LAK on r2SCAN geometries run on amorphous indium gallium zinc oxide with an atomic ratio of In:Ga:Zn = 4:2:3, O atom (bonded to 1 In, 1 Ga and 1 Zn; 2.95 Å from the defect) at an O vacancy holding two H (charge +2; as one H on metal and a hydroxyl; the missing O was bonded to 3 In and 1 Zn; nearest metals In at 2.0 Å, Zn at 2.1 Å, In at 2.3 Å, In at 2.7 Å and Ga at 3.1 Å) (remark: such values missed their lab check; a learned potential made the glass) finished: ¹⁷O quadrupole coupling C_Q (eQV_zz/h) = 4.90 MHz
HSE06 on r2SCAN geometries run on low-density a-InGaZnO4 (ρ = 5.53 g/cm³), O atom (bonded to 1 Ga and 2 Zn; 2.75 Å from the defect) at an O vacancy holding one H (charge +1; as H on metal; the missing O was bonded to 2 In and 1 Zn; nearest metals In at 1.9 Å, In at 2.0 Å, In at 3.2 Å, Zn at 3.4 Å and In at 3.4 Å) (remark: such values missed their lab check; a learned potential made the glass; includes a lasting rearrangement of the glass) finished: ¹⁷O quadrupole coupling C_Q (eQV_zz/h) = 4.45 MHz
r2SCAN with semicore states run on amorphous indium gallium zinc oxide with an atomic ratio of In:Ga:Zn = 5:1:6, O atom (bonded to 3 In and 1 Zn at 2.03 to 2.24 Å), undefected host, quenched structure no. 3 (remark: such values missed their lab check; a learned potential made the glass) finished: ¹⁷O quadrupole coupling C_Q (eQV_zz/h) = 0.65 MHz
HSE06 on r2SCAN geometries run on amorphous In-Ga-Zn oxide (In:Ga:Zn = 10:1:1), O atom (neighbours In at 2.11 Å (which has 6 O), In at 2.12 Å (4 O), Zn at 2.13 Å (4 O), In at 2.28 Å (3 O); 3.35 Å from the defect) at an O vacancy (charge 0; the missing O was bonded to 3 In; nearest metals In at 1.3 Å, In at 1.9 Å, In at 2.5 Å, In at 3.6 Å and In at 3.6 Å) (remark: such values missed their lab check; a learned potential made the glass; includes a lasting rearrangement of the glass; the sign means little, as η is near 1) finished: ¹⁷O quadrupole coupling C_Q (eQV_zz/h) = 2.61 MHz, asymmetry η_Q of the quadrupole coupling tensor = 0.97
HSE06 on r2SCAN geometries run on amorphous indium gallium zinc oxide with an atomic ratio of In:Ga:Zn = 1:4:1, O atom (bonded to 2 Ga and 1 Zn; 3.37 Å from the defect) at interstitial H (charge -1; as a hydroxyl; nearest metals Ga at 2.4 Å, Zn at 2.6 Å, In at 2.8 Å, In at 2.9 Å and Ga at 3.2 Å) (remark: such values missed their lab check; a learned potential made the glass; metals trap two of the electrons, and in HSE06 such forms are almost never as stable as charge +1) finished: ¹⁷O quadrupole coupling C_Q (eQV_zz/h) = 4.47 MHz
HSE06 on r2SCAN geometries run on amorphous indium gallium zinc oxide with an atomic ratio of In:Ga:Zn = 4:1:1, O atom (bonded to 2 In and 2 Ga; 3.60 Å from the defect) at an O vacancy holding two H (charge 0; as two H on metals; the missing O was bonded to 2 In, 1 Ga and 1 Zn; nearest metals Ga at 2.0 Å, In at 2.4 Å, Zn at 2.4 Å, In at 2.5 Å and In at 3.2 Å) (remark: such values missed their lab check; a learned potential made the glass) finished: ¹⁷O quadrupole coupling C_Q (eQV_zz/h) = 2.34 MHz
r²SCAN run on a-In-Zn-O (cation ratio In:Zn = 1:3), O atom (of a hydroxyl; neighbours Zn at 1.93 Å (which has 4 O), Zn at 2.06 Å (3 O), In at 2.34 Å (6 O); H at 0.983 Å; 0.98 Å from the defect) at interstitial H (charge -1; as a hydroxyl; nearest metals Zn at 2.2 Å, Zn at 2.4 Å, Zn at 2.4 Å, In at 2.6 Å and Zn at 2.7 Å) (remark: such values missed their lab check; a learned potential made the glass; it may ionize in a larger cell; metals trap two of the electrons, and in HSE06 such forms are almost never as stable as charge +1; includes a lasting rearrangement of the glass) finished: ¹⁷O quadrupole coupling C_Q (eQV_zz/h) = -5.53 MHz, asymmetry η_Q of the quadrupole coupling tensor = 0.27
LAK on r2SCAN geometries run on amorphous indium gallium zinc oxide with an atomic ratio of In:Ga:Zn = 3:1:1, O atom (bonded to 3 In and 1 Zn at 2.02 to 2.22 Å), undefected host, quenched structure no. 3 (remark: such values missed their lab check; a learned potential made the glass) finished: ¹⁷O quadrupole coupling C_Q (eQV_zz/h) = 2.10 MHz
LAK on r2SCAN geometries run on a-In-Ga-O (cation ratio In:Ga = 1:1), O atom (bonded to 4 In; 2.58 Å from the defect) at an O vacancy holding one H (charge +1; as H on metal; the missing O was bonded to 2 In and 1 Ga; nearest metals In at 1.8 Å, In at 2.0 Å, Ga at 2.8 Å, In at 3.6 Å and Ga at 3.7 Å) (remark: such values missed their lab check; a learned potential made the glass; includes a lasting rearrangement of the glass) finished: ¹⁷O quadrupole coupling C_Q (eQV_zz/h) = -2.16 MHz
LAK on r2SCAN geometries run on amorphous indium gallium zinc oxide with an atomic ratio of In:Ga:Zn = 1:3:6, O atom (neighbours Zn at 1.85 Å (which has 3 O), Zn at 1.97 Å (5 O), In at 2.08 Å (4 O); 2.81 Å from the defect) at an O vacancy holding one H (charge +1; as H on metal; the missing O was bonded to 1 In, 1 Ga and 2 Zn; nearest metals Ga at 1.9 Å, Zn at 2.0 Å, Zn at 2.4 Å, In at 2.8 Å and Zn at 3.6 Å) (remark: such values missed their lab check; a learned potential made the glass) finished: ¹⁷O quadrupole coupling C_Q (eQV_zz/h) = 5.43 MHz, asymmetry η_Q of the quadrupole coupling tensor = 0.27
HSE06 on r2SCAN geometries run on amorphous In-Ga-Zn oxide (In:Ga:Zn = 1:3:2), O atom (bonded to 2 Ga and 1 Zn; 2.75 Å from the defect) at interstitial H (charge -1; as H on metal; nearest metals In at 1.8 Å, Ga at 2.7 Å, Ga at 2.7 Å, Zn at 2.8 Å and Zn at 2.9 Å) (remark: such values missed their lab check; a learned potential made the glass; usually not the lowest form at this charge) finished: ¹⁷O quadrupole coupling C_Q (eQV_zz/h) = 5.71 MHz
LAK on r2SCAN geometries run on amorphous indium gallium zinc oxide with an atomic ratio of In:Ga:Zn = 1:2:1, O atom (bonded to 1 In, 2 Ga and 1 Zn at 1.89 to 2.29 Å), undefected host, quenched structure no. 3 (remark: such values missed their lab check; a learned potential made the glass; the sign means little, as η is near 1) finished: ¹⁷O quadrupole coupling C_Q (eQV_zz/h) = 0.64 MHz
r²SCAN run on amorphous In-Ga-Zn oxide (In:Ga:Zn = 1:1:2), O atom (bonded to 2 Ga and 1 Zn; to 1 Ga and 2 Zn without the defect; 3.24 Å from the defect) at an O vacancy (charge +2; the missing O was bonded to 2 In and 2 Zn; nearest metals Zn at 2.0 Å, In at 2.4 Å, In at 2.4 Å, Zn at 3.0 Å and Ga at 3.4 Å) (remark: such values missed their lab check; a learned potential made the glass; includes a lasting rearrangement of the glass) finished: ¹⁷O quadrupole coupling C_Q (eQV_zz/h) = 4.51 MHz, asymmetry η_Q of the quadrupole coupling tensor = 0.68
LAK on r2SCAN geometries run on a-In-Zn-O (cation ratio In:Zn = 5:1), O atom (bonded to 4 In and 1 Zn; 2.96 Å from the defect) at interstitial H (charge +1; as a hydroxyl; nearest metals In at 2.4 Å, Zn at 2.5 Å, In at 2.6 Å, Zn at 2.9 Å and In at 3.2 Å) (remark: such values missed their lab check; a learned potential made the glass) finished: ¹⁷O quadrupole coupling C_Q (eQV_zz/h) = 1.14 MHz
LAK on r2SCAN geometries run on amorphous In-Ga-Zn oxide (In:Ga:Zn = 3:1:2), O atom (bonded to 3 In and 1 Zn at 2.10 to 2.35 Å), defect-free, quenched sample 2 (remark: such values missed their lab check; a learned potential made the glass; the sign means little, as η is near 1) finished: ¹⁷O quadrupole coupling C_Q (eQV_zz/h) = -1.25 MHz
r2SCAN with semicore states run on amorphous indium gallium zinc oxide with an atomic ratio of In:Ga:Zn = 3:2:1, O atom (bonded to 3 In and 1 Ga at 1.85 to 2.32 Å), undefected host, quenched structure no. 2 (remark: such values missed their lab check; a learned potential made the glass; the sign means little, as η is near 1) finished: ¹⁷O quadrupole coupling C_Q (eQV_zz/h) = -2.69 MHz